When the gas-phase dissociative ionization e⁻ + SnOI → SnO + I⁺ + 2 e⁻ is calculated with CCSD(T)//ωB97X-D3(BJ) (remark: not checked against measurements), the thermochemical threshold at 0 K is 10.76 eV.

When the reaction O-H* + MoCl5 → O-MoCl4* + HCl at a full inhibitor layer of bis(dimethylamino)dimethylsilane (bound by SiMe2(NMe2)2 + 2 H* → SiC4H13N* + C2H7N; 2.0 per nm²), less one molecule per cell, on a-WO3 surface (4.1 OH nm⁻²) representing the native oxide of tungsten (lateral cell area 1.46 nm², under 10 Pa of gas) is calculated with transition-state theory on optB88-vdW//r²SCAN+rVV10 (remark: not checked against measurements; a product has no bond to the surface, and might desorb; a structure isn't fully relaxed; a surface atom is drawn up, over an unknown barrier; from a constrained structure, not a true saddle; one patch of a glass that a learned potential made; with estimated vibrations), the common logarithm of the net per-site reaction rate in s⁻¹ at 250 °C, competition from other reactions ignored is 4.1, the common logarithm of the net per-site reaction rate in s⁻¹ at 400 °C, competition from other reactions ignored is 4.1 and the common logarithm of the net per-site reaction rate in s⁻¹ at 550 °C, competition from other reactions ignored is 4.0.

We ran r²SCAN-D4//PBE0-D3(BJ) on the gas-phase reaction Al(CH3CH(CH3)O)(N(CH3)2)2 → AlH(CH3CH(CH3)O)(N(CH3)2) + CH3NCH2 (remark: the same calculation in ωB97M-V missed its lab check on main-group barriers; the saddle lies below the separated products) and found that its enthalpy barrier at 298 K for one step is 161.2 kJ/mol.

When the etch step (*N)2(*NH)Si(OH) + HF(g) → (*N)(*NH)SiF(OH) + *NH (HF breaking the Si-N back bond (to *N)) on β-Si3N4(0001) (NH2: 6.0 nm⁻², NH: 6.0 nm⁻²) (simulation box with 1.50 nm² in-plane area) is calculated with r²SCAN+rVV10 (remark: this method missed its lab check on barriers; a higher saddle may lie on the way), the forward barrier from the adsorbed state is 1.90 eV, the ΔE‡ measured from the separated reactants is 1.16 eV and the backward barrier is 1.15 eV.

We ran HSE06 on r²SCAN+rVV10 geometries on polar orthorhombic (Pca21) HfO2 with Sn on 6.25% of the cation sites and uncompensated vacancies on 3.12% of the O sites (stress-free, one quasi-random Hf30Sn2O62 cell, uniform polarization reversal with oxygen crossing the cation planes, through Pbcm) and found that its calculated band gap E_g (at the transition state) is 3.9 eV.

We ran PBEsol (partly with r²SCAN force constants) + T-matrix and Boltzmann transport on substitutional vanadium on the Al site in wurtzite AlN (charge state +2, free-carrier scattering neglected, defect concentration 1 × 10²⁰ cm⁻³, directionally averaged) (remark: the same calculation in r2SCAN missed its lab check on dopants that give free carriers; the defect's scattering is probably a little low) and found that its lattice thermal conductivity κ_L at 200 K is 310 W/mK, its lattice thermal conductivity κ_L at 400 K is 142 W/mK and its lattice thermal conductivity κ_L at 600 K is 94.2 W/mK.

We ran scalar-relativistic ωB97M-V on an isolated Rh⁰–Au⁰ atom pair (lowest state found, impact parameter b = 0, vs. E_cm) (remark: not checked against measurements) and found that its minimum internuclear distance at a collision energy of 1 eV is 1.983 Å, its minimum internuclear distance at a collision energy of 3 eV is 1.889 Å, its minimum internuclear distance at a collision energy of 10 eV is 1.708 Å, its minimum internuclear distance at a collision energy of 30 eV is 1.488 Å, its minimum internuclear distance at a collision energy of 100 eV is 1.219 Å and its minimum internuclear distance at a collision energy of 300 eV is 0.977 Å.

When an O atom (bonded to 4 In at 2.11 to 2.30 Å) (the lower in coupling of 2 such) in amorphous In2O3 (defect-free, quenched sample 3) is calculated with HSE06 on r²SCAN geometries (remark: such values missed their lab check; a learned potential made the glass), the ¹⁷O NMR quadrupolar coupling parameter C_Q is 2.37 MHz.

When a C atom (bonded to 3 H and Si; one of 3 alike) of intact adsorbed SiMe3Cl on hydroxylated monoclinic ZrO2(-111), with 4.5 bridging OH per nm² (coverage 0.75 per nm²) is calculated with r²SCAN+rVV10 (remark: at best metastable, as a reacted form is lower), the C-H bond distance is 1.09 Å, the C-Si bond distance is 1.86 Å and the height above the topmost non-hydrogen atom of the adsorbate-free surface is 4.3 Å.

We ran DFT (r2SCAN) on wurtzite-structure AlN with 25% of its cation sites occupied by La (σ = 0, monodomain, single SQS configuration, Al36La12N48) (remark: the same calculation in r2SCAN+rVV10 missed its lab check) and found that its piezoelectric tensor component d33 is 6.5 pm/V, its piezoelectric tensor component d31 is -3.6 pm/V, its piezoelectric tensor component d15 is -8.7 pm/V and its effective d33,f of a film clamped by its substrate, along c is 3.89 pm/V.

When an N atom (bonded to 2 C and Hf; one of 2 alike) of intact adsorbed Hf(NMe2)4 on pristine aluminum (111) substrate (0.91 nm⁻² coverage) is calculated with RPBE ΔSCF on r²SCAN+rVV10 geometries (remark: not checked against measurements; the hole is probably overscreened in this small cell; a charge-transfer final state, so the main line may lie higher), the N 1s CLS (reference: N bonded to 2 C and Hf in gaseous Hf(NMe2)4, adsorbate-free surface WF added) is -0.33 eV.

We ran r²SCAN+rVV10 on the reaction SiH4(g) → SiH3* + H* (dissociative adsorption; SiH3 goes to the Ge atom and H to the Sn atom) at the two atoms of one dimer (bare Ge and bare Sn) on H/Ge(001)-(2×1), H-covered everywhere but the reaction site (slab model with a 2.56 nm² lateral cell) and found that its d_Si-Ge (new bond, final state) is 2.37 Å and its d_H-Sn (new bond, final state) is 1.72 Å.